{"formula": "FeCo4Pt", "case": "(10-10) film, about 10 Å thick, with Mn for the outermost Co", "xc": "PBEsol+DMFT", "largest paramagnetic-state d-shell local moment at long times [Bohr magnetons]": 3.823, "largest instantaneous d-shell moment m_inst [Bohr magnetons]": 3.927}
{"formula": "Mg2InVO6", "sg": "R3, rhombohedral", "case": "neutral vacant vanadium site, 40-atom cell, from the pure elements", "xc": "HSE06", "remark": "doubtful: it includes the strain energy of another functional's geometry", "ΔEf [eV]": 15.73}
{"formula": "Ta4MoVC6", "sg": "C2/m, monoclinic", "case": "(100) surface plane, 9.3 Å film", "xc": "PBEsol", "electron work function [eV]": 4.20}
{"formula": "MgTiZn6", "sg": "P4/mmm, tetragonal", "case": "neutral magnesium antisite on the titanium site, 32-atom cell, from the pure elements", "xc": "r2SCAN", "ΔEf [eV]": 0.65}
{"formula": "Ta5Nb7", "sg": "Cmmm, orthorhombic", "case": "neutral vacant tantalum site (site 1 of 3), 24-atom cell, Nb-rich", "xc": "PET-MAD-S 1.6 (machine-learned potential)", "ΔEf [eV]": 2.89}
{"formula": "In5PAs4", "sg": "I4/mmm, tetragonal", "case": "(100) surface plane, 7.9 Å film", "xc": "PBEsol", "electron work function [eV]": 4.78}
{"formula": "Ag2CrO2", "case": "(10-10)-oriented film, about 10 Å thick, with Au for the outermost Ag", "xc": "vdW-DF-cx", "average DOS within approximately ±0.2 eV of the Fermi level [states/eV per atom]": 0.289, "spin polarisation near the Fermi level [%]": 73.99, "highest spin moment of any atom [Bohr magnetons]": 2.585}
{"formula": "CsKCd2P2", "sg": "P-3m1, trigonal", "case": "(11-20) surface plane, 4.4 Å film", "xc": "PBEsol", "calculated Eg [eV]": 1.19}
{"formula": "Ag5Sn", "sg": "C2/m, monoclinic", "xc": "r2SCAN", "volume [Å³ per atom]": 18.3}
{"formula": "CaAgAsO4", "sg": "Cmcm, orthorhombic", "case": "neutral arsenic antisite on the silver site, 28-atom cell", "xc": "PBEsol", "total spin magnetic moment of the cell [Bohr magnetons]": 2, "highest spin moment of any atom [Bohr magnetons]": 0.626}
{"formula": "NiCu2Al2", "case": "(0001)-oriented film, about 10 Å thick (on the ordered crystal's own axes)", "xc": "HSE12s", "electron work function [eV]": 4.28}
{"formula": "UTi2O6", "sg": "C2/m, monoclinic", "xc": "PBEsol", "remark": "doubtful", "average DOS within approximately ±0.2 eV of the Fermi level [states/eV per atom]": 0.864, "spin polarisation near the Fermi level [%]": 96.15}
{"formula": "Zr2Ga", "sg": "P63/mmc, hexagonal", "case": "neutral interstitial zirconium, 36-atom cell, Ga-rich", "xc": "PET-OMat-S (machine-learned potential)", "ΔEf [eV]": 4.87}
{"formula": "K4InBr5", "sg": "I4/m", "xc": "WC", "calculated Eg [eV]": 2.96}
{"formula": "CaIn3", "sg": "P63/mmc, hexagonal", "case": "neutral vacant calcium site, 24-atom cell, Ca-rich", "xc": "PBEsol", "ΔEf [eV]": 1.90}
{"formula": "Ti3InAl2", "sg": "P4/mmm, tetragonal", "case": "niobium at the titanium position (next to 8 Al and 4 Ti), 1 in 12", "xc": "HSE06", "substitutional energy [eV]": 0.07}
{"formula": "2H-niobium ditelluride", "case": "neutral interstitial tellurium, 24-atom cell, Te-rich", "xc": "r2SCAN+D3(BJ)", "ΔEf [eV]": 2.01}
{"formula": "Si6C5Ge", "sg": "Pm, monoclinic", "case": "neutral vacant silicon site (site 1 of 6), 24-atom cell", "xc": "r2SCAN-L", "remark": "doubtful: the average over energy may be far from the value at the Fermi level itself, and can even change the other way", "average DOS within approximately ±0.4 eV of the Fermi level [states/eV per atom]": 0.059}
{"formula": "TiPtSe4", "sg": "C2/m", "xc": "rVV10", "formation energy [eV per atom]": -0.68}
{"formula": "Ag2AuGaF6", "sg": "C2/m, monoclinic", "case": "(010) surface plane, 4.3 Å film", "xc": "WC", "ionisation energy [eV]": 6.36}
{"formula": "RbInPo", "sg": "Cmcm, orthorhombic", "xc": "HSE06", "average DOS within approximately ±0.2 eV of the Fermi level [states/eV per atom]": 0.036}
{"formula": "Chevrel-phase KMo6S8", "case": "neutral interstitial oxygen atom, 30-atom cell", "xc": "r2SCAN", "largest displacement magnitude among host-lattice atoms [angstrom]": 0.309}
{"formula": "LaAu2In2", "sg": "I4/mmm, tetragonal", "xc": "PBEsol", "lowest zone-center optical phonon frequency (negative if imaginary) [cm-1]": 43.65}
{"formula": "Nb3V2N5", "sg": "P-6m2, hexagonal", "case": "arsenic at the nitrogen position (next to 3 Nb and 3 V), 1 in 20", "xc": "rMS-RPBEl", "remark": "doubtful: it includes the strain energy of another functional's geometry", "substitutional energy [eV]": 4.18}
{"formula": "BaHf4S8", "sg": "R-3m, rhombohedral", "case": "neutral vacant sulfur site (site 1 of 2), 26-atom cell, from the pure elements", "xc": "r2SCAN+SOC", "remark": "doubtful: it includes the strain energy of another functional's geometry", "ΔEf [eV]": 4.51}
{"formula": "Na2AgPO4", "sg": "I-42m", "case": "neutral Na-on-Ag antisite, 32-atom cell", "xc": "DD-r2SCANH", "calculated largest energy gap near the Fermi level [eV]": 5.279, "calculated energy gap between occupied and unoccupied states [eV]": 5.279}
{"formula": "Mg2FeCo3", "sg": "R-3m", "case": "neutral Co-on-Fe antisite, 24-atom cell", "xc": "PBEsol+SOC", "average DOS within approximately ±0.4 eV of the Fermi level [states/eV per atom]": 1.087, "total spin magnetic moment of the cell [Bohr magnetons]": 24.89, "highest spin moment of any atom [Bohr magnetons]": 2.425, "maximum on-site orbital magnetic moment (absolute value) [Bohr magnetons]": 0.091}
{"formula": "Ir5In3", "sg": "Cmmm", "case": "neutral Ir vacancy (site 2 of 3), 32-atom cell, In-rich", "xc": "r2SCAN", "ΔEf [eV]": 0.44}
{"formula": "B20 iron monosilicide", "case": "iridium at the silicon position, 6.25% Ir", "xc": "PBEsol", "calculated energy gap between occupied and unoccupied states [eV]": 0.000}
{"formula": "B11 TiAu", "sg": "P4/nmm, tetragonal", "xc": "PBEsol", "average DOS within approximately ±0.4 eV of the Fermi level [states/eV per atom]": 0.586}
{"formula": "Ca2MgAg3Al4", "sg": "P-4m2, tetragonal", "case": "neutral vacant silver site (5-fold site), 30-atom cell, from the pure elements", "xc": "PBEsol", "ΔEf [eV]": 1.36}
{"formula": "BaAg2InSe4", "sg": "I-42m, tetragonal", "case": "neutral vacant barium site, 32-atom cell", "xc": "mBEEF", "remark": "doubtful: the average over energy may be far from the value at the Fermi level itself, and can even change the other way", "average DOS within approximately ±0.4 eV of the Fermi level [states/eV per atom]": 0.292}